Relaxed structures from a DFT study of the reaction O-H* + SiCl4 → O-SiCl3* + HCl (first ligand exchange) on hydroxylated β-Ga2O3(010), with 5.8 terminal OH and 5.8 bridging OH per nm²

They can include metastable forms, forms that only their symmetry keeps from distorting, and reference structures, such as a clean host or a free molecule. Many lattices were held, and may come from another functional. Learned potentials proposed many of the starting structures, and made any amorphous part.

A slab (4 Cl, 48 Ga, 32 H, 88 O and 1 Si atoms), relaxed in r2SCAN+rVV10 with the first 64 atoms held:
173
Lattice="11.595 0 0 -2.9132 11.8541 0 0 0 30" pbc="T T F"
H 0.086 2.013 6
H 5.876 2.017 6.003
H 3.481 5.823 6.08
H 9.279 5.826 6.08
H 0.776 6.104 6.14
H 6.575 6.106 6.142
H 3.143 9.469 6.338
H 8.938 9.467 6.337
O 2.661 6.245 6.365
O 8.458 6.245 6.366
O -0.102 5.953 6.536
O 5.697 5.956 6.537
O 2.764 10.25 6.752
O 8.56 10.249 6.75
O -0.211 1.915 6.909
O 5.583 1.913 6.912
H -0.789 7.461 7.335
H 5.008 7.463 7.335
H 4.661 0.448 7.402
H 10.461 0.448 7.402
H -1.98 11.414 7.382
H 3.818 11.414 7.382
H 4.384 3.201 7.571
H 10.173 3.206 7.567
Ga 0.117 4.928 8.009
Ga 5.914 4.929 8.009
Ga 2.827 6.977 7.999
Ga 8.624 6.977 8
O 1.466 0.061 8.066
O 7.263 0.061 8.067
O -1.32 7.886 8.054
O 4.477 7.888 8.054
O 1.3 11.826 8.139
O 7.098 11.827 8.137
O 1.547 3.789 8.156
O 7.344 3.789 8.156
O 4.306 3.982 8.152
O 10.102 3.982 8.155
O 1.374 8.075 8.207
O 7.172 8.075 8.207
Ga 1.709 9.922 8.244
Ga 7.506 9.922 8.243
Ga 1.116 1.959 8.26
Ga 6.912 1.959 8.261
Ga 2.921 4.041 9.534
Ga 8.717 4.042 9.535
Ga 4.236 1.048 9.645
Ga 10.034 1.049 9.644
O 2.686 2.036 9.598
O 8.483 2.036 9.598
O 0.06 5.902 9.586
O 5.857 5.903 9.587
O 2.857 5.961 9.554
O 8.654 5.961 9.555
Ga -0.029 7.827 9.558
Ga 5.768 7.827 9.558
O 0.17 9.835 9.603
O 5.967 9.835 9.604
Ga -1.381 10.825 9.586
Ga 4.416 10.825 9.586
O 2.834 9.941 9.747
O 8.632 9.941 9.747
O 0.026 1.931 9.768
O 5.823 1.93 9.769
O -1.291 7.887 11.049
O 4.504 7.889 11.047
O 1.545 3.85 11.139
O 7.345 3.847 11.143
O 4.152 3.97 11.054
O 9.95 3.972 11.055
Ga -0.036 4.845 11.087
Ga 5.764 4.837 11.077
Ga 2.899 7.002 11.08
Ga 8.697 7.001 11.08
O 1.328 8.012 11.147
O 7.124 8.012 11.144
O 4.276 0.047 11.196
O 10.074 0.045 11.192
Ga 1.326 1.874 11.223
Ga 7.123 1.871 11.231
Ga 1.555 9.989 11.223
Ga 7.346 9.987 11.216
O -1.404 11.818 11.158
O 4.394 11.814 11.166
Ga 2.986 4.044 12.575
Ga 8.792 4.036 12.584
O 0.047 5.9 12.602
O 5.847 5.9 12.584
O 2.817 5.962 12.605
O 8.617 5.956 12.602
Ga -0.125 7.818 12.584
Ga 5.666 7.818 12.582
Ga 4.357 1.062 12.746
Ga 10.149 1.058 12.74
O 2.773 2.057 12.666
O 8.571 2.053 12.671
O 0.102 9.802 12.663
O 5.891 9.804 12.662
Ga -1.475 10.805 12.709
Ga 4.319 10.817 12.73
O 0.166 1.936 12.761
O 5.973 1.928 12.766
O 2.71 9.934 12.765
O 8.504 9.933 12.754
O 4.295 3.993 14.02
O 10.099 3.975 14.024
O -1.42 7.875 14.032
O 4.376 7.857 14.039
Ga 0.076 4.893 14.141
Ga 5.886 4.886 14.107
Ga 8.596 6.966 14.144
Ga 1.419 1.905 14.249
O 1.643 3.911 14.179
O 7.445 3.902 14.199
Ga 2.792 6.959 14.157
O 1.234 7.949 14.192
O 7.031 7.948 14.172
Ga 7.235 9.951 14.242
O 4.278 0.034 14.277
O 10.08 0.03 14.27
Ga 7.228 1.9 14.286
Ga 1.443 9.957 14.257
O -1.414 11.828 14.253
O 4.368 11.829 14.291
Ga 3.203 4.001 15.538
Ga 9.024 4.015 15.569
O 5.894 5.95 15.633
Ga -0.324 7.841 15.567
Ga 5.49 7.843 15.559
O 0.039 9.701 15.638
O 5.84 9.692 15.615
O 5.85 1.967 15.695
O 2.784 2.16 15.653
O 8.626 2.163 15.66
O 0.078 5.949 15.671
O 2.839 5.887 15.698
O 8.634 5.907 15.674
Ga 4.23 1.036 15.839
Ga 10.051 1.025 15.84
O 0.109 1.956 15.78
O 2.733 9.898 15.779
O 8.535 9.892 15.773
Ga -1.411 10.808 15.802
Ga 4.391 10.801 15.841
H 5.772 2.758 16.265
H -0.437 5.442 16.374
H 5.442 5.45 16.358
H 3.369 6.41 16.382
H 9.152 6.414 16.376
H 0.683 1.557 16.474
H 2.192 10.313 16.496
H 7.982 10.346 16.461
O 4.539 4.038 16.888
O 10.169 4.275 17.015
O 4.385 7.498 17.028
O -1.44 7.555 17.028
H 10.691 3.491 17.218
H -1.957 8.322 17.296
O -1.411 11.847 17.306
O 1.49 11.845 17.311
O 7.319 11.812 17.306
H 3.997 8.273 17.448
O 4.586 11.525 17.483
H 0.619 11.728 17.725
H 6.427 11.679 17.687
H 6.709 0.145 17.772
H 4.258 4.084 17.807
H -2.245 11.724 17.787
Cl 7.177 8.537 18.511
Cl 7.295 5.226 18.733
Si 6.906 6.936 19.731
Cl 5.003 6.919 20.409
Cl 8.178 7.1 21.29

A slab (4 Cl, 48 Ga, 32 H, 88 O and 1 Si atoms), relaxed in r2SCAN+rVV10 with the first 64 atoms held:
173
Lattice="11.595 0 0 -2.9132 11.8541 0 0 0 30" pbc="T T F"
H 0.086 2.013 6
H 5.876 2.017 6.003
H 3.481 5.823 6.08
H 9.279 5.826 6.08
H 0.776 6.104 6.14
H 6.575 6.106 6.142
H 3.143 9.469 6.338
H 8.938 9.467 6.337
O 2.661 6.245 6.365
O 8.458 6.245 6.366
O -0.102 5.953 6.536
O 5.697 5.956 6.537
O 2.764 10.25 6.752
O 8.56 10.249 6.75
O -0.211 1.915 6.909
O 5.583 1.913 6.912
H -0.789 7.461 7.335
H 5.008 7.463 7.335
H 4.661 0.448 7.402
H 10.461 0.448 7.402
H -1.98 11.414 7.382
H 3.818 11.414 7.382
H 4.384 3.201 7.571
H 10.173 3.206 7.567
Ga 0.117 4.928 8.009
Ga 5.914 4.929 8.009
Ga 2.827 6.977 7.999
Ga 8.624 6.977 8
O 1.466 0.061 8.066
O 7.263 0.061 8.067
O -1.32 7.886 8.054
O 4.477 7.888 8.054
O 1.3 11.826 8.139
O 7.098 11.827 8.137
O 1.547 3.789 8.156
O 7.344 3.789 8.156
O 4.306 3.982 8.152
O 10.102 3.982 8.155
O 1.374 8.075 8.207
O 7.172 8.075 8.207
Ga 1.709 9.922 8.244
Ga 7.506 9.922 8.243
Ga 1.116 1.959 8.26
Ga 6.912 1.959 8.261
Ga 2.921 4.041 9.534
Ga 8.717 4.042 9.535
Ga 4.236 1.048 9.645
Ga 10.034 1.049 9.644
O 2.686 2.036 9.598
O 8.483 2.036 9.598
O 0.06 5.902 9.586
O 5.857 5.903 9.587
O 2.857 5.961 9.554
O 8.654 5.961 9.555
Ga -0.029 7.827 9.558
Ga 5.768 7.827 9.558
O 0.17 9.835 9.603
O 5.967 9.835 9.604
Ga -1.381 10.825 9.586
Ga 4.416 10.825 9.586
O 2.834 9.941 9.747
O 8.632 9.941 9.747
O 0.026 1.931 9.768
O 5.823 1.93 9.769
O -1.294 7.888 11.046
O 4.504 7.89 11.046
O 1.545 3.848 11.139
O 7.343 3.848 11.141
O 4.152 3.969 11.053
O 9.948 3.97 11.055
Ga -0.036 4.837 11.076
Ga 5.762 4.837 11.076
Ga 2.898 7.003 11.08
Ga 8.695 7.002 11.082
O 1.327 8.014 11.146
O 7.125 8.015 11.145
O 4.277 0.048 11.197
O 10.074 0.05 11.197
Ga 1.326 1.87 11.228
Ga 7.124 1.87 11.23
Ga 1.553 9.992 11.221
Ga 7.351 9.993 11.22
O -1.401 11.815 11.164
O 4.396 11.815 11.165
Ga 2.986 4.04 12.573
Ga 8.784 4.039 12.578
O 0.048 5.904 12.58
O 5.848 5.905 12.579
O 2.817 5.959 12.603
O 8.615 5.958 12.607
Ga -0.128 7.823 12.578
Ga 5.671 7.824 12.577
Ga 4.354 1.064 12.747
Ga 10.151 1.063 12.748
O 2.772 2.057 12.675
O 8.569 2.058 12.678
O 0.096 9.803 12.663
O 5.894 9.805 12.662
Ga -1.475 10.817 12.728
Ga 4.322 10.817 12.729
O 0.172 1.932 12.759
O 5.97 1.931 12.761
O 2.711 9.935 12.762
O 8.509 9.936 12.76
O 4.3 4.001 14.012
O 10.094 4 14.023
O -1.415 7.852 14.038
O 4.382 7.856 14.034
Ga 0.086 4.895 14.105
Ga 5.885 4.898 14.105
O 1.647 3.913 14.185
O 7.443 3.912 14.192
Ga 2.801 6.957 14.154
Ga 8.597 6.955 14.158
O 1.242 7.944 14.18
O 7.04 7.945 14.176
O 4.264 0.033 14.274
O 10.064 0.034 14.278
Ga 1.412 1.9 14.28
Ga 7.206 1.9 14.286
Ga 1.448 9.958 14.253
Ga 7.246 9.958 14.251
O -1.438 11.828 14.288
O 4.359 11.829 14.289
Ga 3.219 4.003 15.534
Ga 9.015 4 15.546
O 0.113 5.948 15.639
O 5.913 5.956 15.635
Ga -0.296 7.846 15.554
Ga 5.498 7.849 15.552
O 0.047 9.694 15.616
O 5.846 9.695 15.614
O 0.025 1.977 15.671
O 5.823 1.968 15.683
O 2.779 2.172 15.67
O 8.577 2.168 15.676
O 2.861 5.893 15.702
O 8.659 5.893 15.708
Ga 4.21 1.024 15.846
O 2.737 9.89 15.777
O 8.535 9.88 15.771
Ga -1.409 10.796 15.837
Ga 4.393 10.799 15.838
Ga 10.011 1.025 15.852
H 5.725 2.775 16.232
H -0.036 2.757 16.257
H -0.348 5.453 16.362
H 5.457 5.459 16.362
H 3.4 6.409 16.382
H 9.199 6.412 16.385
H 2.2 10.319 16.49
H 7.999 10.31 16.484
O 4.574 4.063 16.863
O 10.348 4.051 16.903
O -1.368 7.512 17.046
O 4.421 7.517 17.039
O 1.502 11.832 17.313
O 7.338 11.836 17.314
H -1.784 8.294 17.424
H 4.003 8.298 17.416
O -1.243 11.522 17.48
O 4.587 11.527 17.477
H 0.612 11.661 17.681
H 6.459 11.673 17.707
H 0.841 0.072 17.771
H 6.708 0.148 17.759
H 4.292 3.931 17.774
H 10.044 4.058 17.815
Cl 6.252 2.265 19.302
Cl 2.946 2.351 19.361
Si 4.604 1.741 20.36
Cl 1.639 11.605 20.647
Cl 4.661 2.685 22.147

A slab (4 Cl, 48 Ga, 32 H, 88 O and 1 Si atoms), relaxed in r2SCAN+rVV10 with the first 64 atoms held:
173
Lattice="11.595 0 0 -2.9132 11.8541 0 0 0 30" pbc="T T F"
H 0.086 2.013 6
H 5.876 2.017 6.003
H 3.481 5.823 6.08
H 9.279 5.826 6.08
H 0.776 6.104 6.14
H 6.575 6.106 6.142
H 3.143 9.469 6.338
H 8.938 9.467 6.337
O 2.661 6.245 6.366
O 8.458 6.245 6.366
O -0.102 5.953 6.536
O 5.697 5.956 6.538
O 8.56 10.249 6.75
O 2.764 10.25 6.752
O -0.211 1.915 6.909
O 5.583 1.913 6.912
H -0.789 7.461 7.334
H 5.008 7.463 7.335
H 4.661 0.448 7.402
H 10.461 0.448 7.402
H -1.98 11.414 7.382
H 3.818 11.414 7.382
H 4.384 3.201 7.571
H 10.173 3.206 7.567
Ga 0.117 4.928 8.009
Ga 5.914 4.929 8.009
Ga 2.827 6.977 7.999
Ga 8.624 6.977 8
O 1.466 0.061 8.066
O 7.262 0.062 8.067
O -1.32 7.886 8.054
O 4.476 7.888 8.054
O 1.3 11.826 8.138
O 7.098 11.827 8.137
O 1.547 3.789 8.156
O 7.344 3.789 8.156
O 4.306 3.982 8.152
O 10.102 3.982 8.155
O 1.374 8.075 8.206
O 7.172 8.075 8.206
Ga 1.709 9.922 8.244
Ga 7.506 9.922 8.244
Ga 1.116 1.959 8.26
Ga 6.912 1.959 8.261
Ga 2.921 4.041 9.534
Ga 8.717 4.042 9.535
Ga 4.236 1.048 9.644
Ga 10.034 1.049 9.644
O 2.686 2.036 9.598
O 8.483 2.036 9.598
O 0.06 5.902 9.586
O 5.857 5.903 9.587
O 2.857 5.961 9.554
O 8.654 5.961 9.554
Ga -0.03 7.827 9.558
Ga 5.768 7.827 9.558
O 0.17 9.834 9.603
O 5.967 9.835 9.604
Ga -1.381 10.825 9.586
Ga 4.416 10.825 9.586
O 2.834 9.941 9.747
O 8.632 9.941 9.747
O 0.026 1.931 9.768
O 5.823 1.93 9.769
O -1.294 7.89 11.046
O 4.503 7.888 11.047
O 1.545 3.848 11.139
O 7.343 3.848 11.141
O 4.152 3.97 11.054
O 9.948 3.969 11.055
Ga -0.036 4.836 11.074
Ga 5.762 4.838 11.076
Ga 2.898 7.002 11.081
Ga 8.696 7.003 11.08
O 1.328 8.014 11.145
O 7.125 8.014 11.146
O 4.277 0.05 11.197
O 10.074 0.049 11.196
Ga 1.327 1.87 11.229
Ga 7.123 1.871 11.231
Ga 1.554 9.993 11.221
Ga 7.35 9.992 11.22
O -1.401 11.814 11.164
O 4.396 11.815 11.165
Ga 2.986 4.039 12.575
Ga 8.785 4.038 12.579
O 0.048 5.904 12.578
O 5.846 5.903 12.582
O 2.816 5.958 12.605
O 8.614 5.957 12.603
Ga -0.126 7.823 12.576
Ga 5.669 7.822 12.578
Ga 4.354 1.066 12.747
Ga 10.151 1.063 12.748
O 2.771 2.058 12.674
O 8.569 2.057 12.68
O 0.098 9.805 12.661
O 5.894 9.803 12.664
Ga -1.475 10.815 12.727
Ga 4.323 10.819 12.73
O 0.171 1.93 12.759
O 5.97 1.933 12.763
O 2.713 9.936 12.761
O 8.508 9.933 12.759
O 4.295 4 14.018
O 10.092 3.999 14.021
O -1.415 7.859 14.033
O 4.382 7.854 14.039
Ga 0.082 4.896 14.103
Ga 5.883 4.892 14.106
O 1.641 3.911 14.189
O 7.443 3.91 14.196
Ga 2.798 6.958 14.155
Ga 8.599 6.957 14.152
O 1.242 7.948 14.174
O 7.038 7.941 14.179
Ga 1.448 9.96 14.25
O 4.268 0.034 14.274
O 10.061 0.03 14.275
Ga 1.406 1.895 14.284
Ga 7.21 1.901 14.29
Ga 7.246 9.956 14.251
O -1.439 11.826 14.286
O 4.36 11.83 14.29
Ga 3.204 3.999 15.534
Ga -0.298 7.85 15.55
Ga 9.018 4.001 15.553
O 5.91 5.946 15.64
O 0.119 5.959 15.63
Ga 5.5 7.845 15.554
O 0.048 9.696 15.615
O 5.845 9.693 15.616
O 0.025 1.966 15.679
O 5.824 1.971 15.686
O 2.778 2.164 15.666
O 8.58 2.169 15.684
O 2.859 5.896 15.702
O 8.67 5.897 15.7
Ga 4.211 1.024 15.848
O 2.737 9.886 15.773
O 8.537 9.879 15.77
Ga -1.408 10.798 15.837
Ga 4.391 10.797 15.838
Ga 10.011 1.018 15.85
H -0.075 2.775 16.226
H 5.741 2.767 16.249
H -0.331 5.457 16.357
H 5.438 5.455 16.359
H 3.398 6.406 16.384
H 9.211 6.417 16.378
H 2.198 10.313 16.486
H 8 10.309 16.484
O 4.535 4.054 16.884
O 10.4 4.051 16.863
O -1.371 7.513 17.042
O 4.439 7.509 17.052
O 1.507 11.827 17.311
O 7.33 11.819 17.31
H -1.791 8.293 17.419
H 4.035 8.291 17.442
O -1.243 11.531 17.477
O 4.573 11.531 17.477
H 0.621 11.669 17.691
H 6.449 11.657 17.698
H 0.845 0.095 17.757
H 6.675 0.12 17.76
H 4.252 3.99 17.801
H 10.116 3.971 17.779
Cl 7.411 4.804 18.432
Cl 5.794 2.101 19.432
Cl 9.097 2.208 19.546
Si 7.399 3.28 19.774
Cl 7.302 4.043 21.639

A slab (4 Cl, 48 Ga, 32 H, 88 O and 1 Si atoms), relaxed in r2SCAN+rVV10 with the first 64 atoms held:
173
Lattice="11.595 0 0 -2.9132 11.8541 0 0 0 30" pbc="T T F"
H 0.086 2.013 6
H 5.876 2.017 6.003
H 3.481 5.823 6.08
H 9.279 5.826 6.08
H 0.776 6.104 6.14
H 6.575 6.106 6.142
H 3.143 9.469 6.338
H 8.938 9.467 6.337
O 2.661 6.245 6.365
O 8.458 6.245 6.366
O -0.102 5.953 6.536
O 5.697 5.956 6.537
O 2.764 10.25 6.752
O 8.56 10.249 6.75
O -0.211 1.915 6.909
O 5.583 1.913 6.912
H -0.789 7.461 7.335
H 5.008 7.463 7.335
H 4.661 0.448 7.402
H 10.461 0.448 7.402
H -1.98 11.414 7.382
H 3.818 11.414 7.382
H 4.384 3.201 7.571
H 10.173 3.206 7.567
Ga 0.117 4.928 8.009
Ga 5.914 4.929 8.009
Ga 2.827 6.977 7.999
Ga 8.624 6.977 8
O 1.466 0.061 8.066
O 7.263 0.061 8.067
O -1.32 7.886 8.054
O 4.477 7.888 8.054
O 1.3 11.826 8.139
O 7.098 11.827 8.137
O 1.547 3.789 8.156
O 7.344 3.789 8.156
O 4.306 3.982 8.152
O 10.102 3.982 8.155
O 1.374 8.075 8.207
O 7.172 8.075 8.207
Ga 1.709 9.922 8.244
Ga 7.506 9.922 8.243
Ga 1.116 1.959 8.26
Ga 6.912 1.959 8.261
Ga 2.921 4.041 9.534
Ga 8.717 4.042 9.535
Ga 4.236 1.048 9.645
Ga 10.034 1.049 9.644
O 2.686 2.036 9.598
O 8.483 2.036 9.598
O 0.06 5.902 9.586
O 5.857 5.903 9.587
O 2.857 5.961 9.554
O 8.654 5.961 9.555
Ga -0.029 7.827 9.558
Ga 5.768 7.827 9.558
O 0.17 9.835 9.603
O 5.967 9.835 9.604
Ga -1.381 10.825 9.586
Ga 4.416 10.825 9.586
O 2.834 9.941 9.747
O 8.632 9.941 9.747
O 0.026 1.931 9.768
O 5.823 1.93 9.769
O 1.554 3.872 11.125
O 7.354 3.859 11.14
O 4.149 3.999 11.072
O 9.962 3.984 11.061
Ga 5.769 4.845 11.088
Ga -0.023 4.862 11.111
Ga 2.893 6.991 11.097
Ga 8.696 7.004 11.077
O -1.285 7.867 11.064
O 4.498 7.883 11.053
O 1.322 7.993 11.133
O 7.117 8.003 11.146
O -1.407 11.822 11.149
O 4.28 0.044 11.185
O 10.062 0.038 11.196
Ga 1.328 1.887 11.208
Ga 7.129 1.887 11.219
Ga 1.546 9.979 11.204
Ga 7.343 9.977 11.212
O 4.405 11.827 11.159
O 2.771 2.087 12.621
Ga 8.821 4.048 12.584
Ga 2.968 4.08 12.595
O 5.85 5.913 12.602
O 8.612 5.949 12.597
Ga -0.099 7.789 12.596
Ga 5.643 7.815 12.584
O 0.1 9.778 12.619
Ga 4.347 1.093 12.71
Ga 10.15 1.057 12.738
O 0.138 1.975 12.715
O 5.962 1.971 12.738
O 8.582 2.087 12.677
O 0.054 5.874 12.659
O 2.818 5.994 12.653
O 5.887 9.774 12.674
O 2.734 9.895 12.715
O 8.508 9.902 12.733
Ga -1.471 10.781 12.683
Ga 4.32 10.807 12.702
O 4.237 4.085 14.075
O 10.088 4.072 14.124
O -1.365 7.775 14.074
O 4.378 7.797 14.127
O 1.465 0 14.175
O 4.322 0.019 14.192
Ga 1.418 1.913 14.184
O 1.625 3.911 14.174
O 7.394 3.944 14.214
Ga 5.833 4.942 14.155
Ga 8.634 6.918 14.152
O 7.073 7.916 14.211
O 1.249 7.964 14.177
Ga 7.277 9.95 14.246
Ga 1.453 9.962 14.189
O 4.399 11.847 14.239
O 10.08 0.016 14.271
Ga 7.192 1.912 14.25
Ga 0.098 4.948 14.27
Ga 2.773 6.92 14.265
O 2.852 2.058 15.501
Ga 8.888 3.999 15.544
Ga 5.587 7.86 15.541
O 0.01 9.817 15.498
O 0.076 1.962 15.632
O 8.597 2.153 15.584
Ga 3.157 3.921 15.621
Ga -0.284 7.952 15.619
O 5.873 9.708 15.584
O 5.866 1.917 15.683
O 8.642 5.875 15.726
O 5.826 5.985 15.726
O 2.787 9.94 15.65
O 8.603 9.914 15.67
Ga 4.265 0.95 15.79
Ga 10.05 1.034 15.816
Ga 4.427 10.83 15.781
Ga -1.419 10.917 15.769
O 2.69 5.883 15.863
O 0.186 5.987 15.866
H 5.726 2.723 16.232
H 8.758 9.109 16.22
H 0.619 1.702 16.405
H 5.337 5.386 16.38
H 9.134 6.474 16.377
H 2.257 10.265 16.414
O 4.655 3.994 16.816
O -1.778 7.864 16.817
Si 1.439 5.938 17.091
O 1.475 0.065 17.283
O 1.526 11.786 17.281
Cl 1.503 3.778 17.41
O 9.576 3.874 17.405
O 4.937 7.982 17.415
Cl 1.383 8.097 17.395
O 4.575 11.321 17.52
O 10.143 0.592 17.563
H 9.771 2.975 17.729
H 4.368 4.14 17.728
H -1.49 7.715 17.729
H 4.774 8.882 17.746
H 0.665 11.696 17.718
H -2.291 11.808 17.736
H 9.295 0.192 17.832
H 10.208 4.526 17.831
H 4.29 7.344 17.841
H 3.759 11.743 17.827
Cl -0.198 5.86 18.742
Cl 3.086 6.023 18.738

A slab (3 Cl, 48 Ga, 31 H, 88 O and 1 Si atoms), relaxed in r2SCAN+rVV10 with the first 64 atoms held:
171
Lattice="11.595 0 0 -2.9132 11.8541 0 0 0 30" pbc="T T F"
H 0.086 2.013 6
H 5.876 2.017 6.003
H 3.481 5.823 6.08
H 9.279 5.826 6.08
H 0.776 6.104 6.14
H 6.575 6.106 6.142
H 3.143 9.469 6.338
H 8.938 9.467 6.337
O 2.661 6.245 6.365
O 8.458 6.245 6.366
O -0.102 5.953 6.536
O 5.697 5.956 6.537
O 2.764 10.25 6.752
O 8.56 10.249 6.75
O -0.211 1.915 6.909
O 5.583 1.913 6.912
H -0.789 7.461 7.335
H 5.008 7.463 7.335
H 4.661 0.448 7.402
H 10.461 0.448 7.402
H -1.98 11.414 7.382
H 3.818 11.414 7.382
H 4.384 3.201 7.571
H 10.173 3.206 7.567
Ga 0.117 4.928 8.009
Ga 5.914 4.929 8.009
Ga 2.827 6.977 7.999
Ga 8.624 6.977 8
O 1.466 0.061 8.066
O 7.263 0.061 8.067
O -1.32 7.886 8.054
O 4.477 7.888 8.054
O 1.3 11.826 8.139
O 7.098 11.827 8.137
O 1.547 3.789 8.156
O 7.344 3.789 8.156
O 4.306 3.982 8.152
O 10.102 3.982 8.155
O 1.374 8.075 8.207
O 7.172 8.075 8.207
Ga 1.709 9.922 8.244
Ga 7.506 9.922 8.243
Ga 1.116 1.959 8.26
Ga 6.912 1.959 8.261
Ga 2.921 4.041 9.534
Ga 8.717 4.042 9.535
Ga 4.236 1.048 9.645
Ga 10.034 1.049 9.644
O 2.686 2.036 9.598
O 8.483 2.036 9.598
O 0.06 5.902 9.586
O 5.857 5.903 9.587
O 2.857 5.961 9.554
O 8.654 5.961 9.555
Ga -0.029 7.827 9.558
Ga 5.768 7.827 9.558
O 0.17 9.835 9.603
O 5.967 9.835 9.604
Ga -1.381 10.825 9.586
Ga 4.416 10.825 9.586
O 2.834 9.941 9.747
O 8.632 9.941 9.747
O 0.026 1.931 9.768
O 5.823 1.93 9.769
O -1.291 7.883 11.048
O 4.505 7.893 11.046
O 7.343 3.849 11.14
O 1.545 3.85 11.136
O 4.15 3.969 11.056
O 9.949 3.974 11.06
Ga -0.035 4.844 11.085
Ga 5.761 4.838 11.077
Ga 2.901 7.003 11.079
Ga 8.695 7.002 11.08
O 1.329 8.011 11.147
O 7.124 8.013 11.144
O 4.276 0.048 11.196
O 10.073 0.048 11.193
Ga 1.325 1.873 11.221
Ga 7.123 1.872 11.229
Ga 1.553 9.99 11.223
Ga 7.348 9.99 11.218
O -1.404 11.816 11.161
O 4.395 11.815 11.165
Ga 2.981 4.045 12.576
Ga 8.783 4.041 12.582
O 0.045 5.893 12.605
O 5.843 5.903 12.582
O 2.818 5.964 12.604
O 8.613 5.959 12.604
Ga -0.122 7.815 12.58
Ga 5.669 7.823 12.58
Ga 4.356 1.062 12.746
Ga 10.147 1.064 12.74
O 2.771 2.055 12.668
O 8.567 2.061 12.673
O 0.102 9.798 12.66
O 5.894 9.808 12.661
Ga -1.473 10.804 12.716
Ga 4.321 10.818 12.729
O 0.163 1.944 12.753
O 5.97 1.932 12.759
O 2.71 9.936 12.765
O 8.506 9.933 12.756
O 4.289 3.994 14.024
O -1.414 7.865 14.03
O 4.377 7.858 14.036
O 10.073 3.996 14.05
Ga 0.074 4.867 14.132
Ga 5.87 4.897 14.109
Ga 8.596 6.973 14.143
Ga 1.423 1.892 14.244
O 1.652 3.915 14.171
O 7.428 3.909 14.196
Ga 2.797 6.956 14.158
O 1.24 7.946 14.191
O 7.03 7.949 14.17
Ga 7.241 9.963 14.247
O 4.271 0.04 14.278
O 10.073 0.044 14.274
Ga 7.21 1.896 14.283
Ga 1.451 9.964 14.259
O -1.423 11.823 14.263
O 4.366 11.83 14.287
Ga 3.203 4 15.547
Ga 8.964 4.016 15.557
O 5.897 5.954 15.639
Ga -0.302 7.858 15.55
Ga 5.492 7.853 15.556
O 0.047 9.707 15.62
O 5.847 9.699 15.616
O 0.053 2.027 15.662
O 5.825 1.968 15.681
O 2.763 2.165 15.67
O 8.597 2.171 15.659
O 0.095 5.943 15.653
O 2.848 5.892 15.705
O 8.638 5.912 15.682
Ga 10.04 1.049 15.841
O 2.742 9.906 15.782
O 8.538 9.881 15.759
Ga -1.413 10.808 15.823
Ga 4.4 10.811 15.846
Ga 4.206 1.03 15.853
H 5.76 2.752 16.262
H -0.385 5.512 16.39
H 5.44 5.46 16.366
H 3.384 6.411 16.387
H 9.157 6.417 16.382
H 0.536 2.057 16.504
H 2.203 10.335 16.495
H 7.997 10.308 16.47
O 4.541 4.042 16.895
O -1.379 7.517 17.027
O 4.409 7.517 17.036
O 10.073 4.185 17.079
O 1.507 11.834 17.312
O 7.378 11.846 17.293
H 4 8.294 17.431
O -1.298 11.661 17.412
H -1.75 8.287 17.469
O 4.614 11.56 17.471
H 0.638 11.693 17.727
H 6.508 11.725 17.721
H 6.738 0.181 17.761
H 4.244 4.037 17.81
H -2.179 11.823 17.782
Si 10.255 3.788 18.602
Cl 0.488 2.865 18.827
Cl 8.811 2.507 19.235
Cl 10.263 5.408 19.819
